gaseous ZrI3⁺, cation of: zirconium triiodide; ωB97M-V//ωB97X-D3(BJ); 2S+1 (ground state): 1
antipolar orthorhombic (Pbca) ZrO2 with Mg on 3.12% of the cation sites and compensating vacancies on 1.56% of the O sites, clamped to the polar phase's (111) plane at 0% biaxial strain, in its own lowest orientation, one quasi-random Zr31MgO63 cell; HSE06 on r2SCAN+rVV10 geometries (remark: not checked against measurements); relative energy (polar Pca2_1 film = 0): -2.8 meV per formula unit
gaseous AsH2I, name: iodoarsine; ωB97X-D3(BJ); Hirshfeld charge of the arsenic atom: 0.13 e; Hirshfeld charge q(H) per atom: -0.01 e; Hirshfeld charge of the iodine atom: -0.11 e
reaction CO* → C* + O* on Si-terminated CoSi2(111) precovered with 16.1 Si per nm², slab cell with a surface area of 1.12 nm²; rev-vdW-DF2; stretched C-O bond length in the TS geometry (bond breaking): 2.02 angstrom; ν_imag of the transition state (magnitude, slab frozen): 394 cm^-1; net adsorbate charge at the transition state from Bader analysis: -3.27 e; ΔZPE‡ (forward): -0.04 eV
gas-phase reaction RuF3 → RuF2 + F; a collision-limit estimate on CCSD(T)//PBE0-D3(BJ) with Lindemann falloff (remark: not checked against measurements; spin-orbit coupling is treated only roughly); upper bound on the rate constant as log10(k/s⁻¹), 300 °C, 100 Pa N₂: -14.3
diffusion of the O vacancy along the (01-12) twin boundary in corundum Al2O3, charge +2; r2SCAN (remark: not checked against measurements; no finite-size charge correction); migration energy along [2-1-10]: 1.23 eV; migration energy along [01-1-1]: 1.10 eV; lowest-direction migration energy relative to bulk: -0.78 eV
β-Si3N4 (space group P63/m), As migration by the interstitial mechanism, path: the lowest for long-range travel along one line, charge -1; PBEsol (remark: not checked against measurements); lowest principal component of the activation elastic dipole tensor, transition state minus the orientation average of the ground state (positive if the crystal expands): -11.6 eV; middle eigenvalue of ΔP = P_saddle − ⟨P_ground state⟩, with ⟨ ⟩ the average over orientations (positive for lattice expansion): 1.0 eV; largest principal value of the saddle-point elastic dipole tensor relative to the orientationally averaged ground-state dipole tensor (positive for lattice expansion): 3.9 eV
α-cristobalite SiO₂(101) surface with 4.9 single silanol groups per nm², N atom (in C6H19N3OTa; bonded to 2 C and Ta; N-C 1.45 to 1.46 Å, N-Ta 2.00 Å) of the adsorbed product of the step O-Ta(NMe2)4* + H2O → O-Ta(NMe2)3(OH)* + HNMe2 (earlier: Ta(NMe2)5 binds at O-H and loses NMe2 as HNMe2), adsorbed at an areal density of 0.61/nm²; PBEsol ΔSCF on r2SCAN+rVV10 geometries (remark: its lab check passed, but had no case like this; the product may have lower forms); N 1s XPS binding energy referred to the vacuum level of the surface before adsorption and calibrated to a single measured peak: 403.78 eV